DFT results

At the RPBE level, Al_Ni at the Σ3 (111)[1-10] STGB in CsCl-type NiAl (antisite coverage of 1 atom per 0.57 nm²) (remark: not checked against measurements) shows an impurity segregation energy at the most favourable site with respect to a substitutional lattice site in bulk NiAl (negative = exothermic) of -0.69 eV.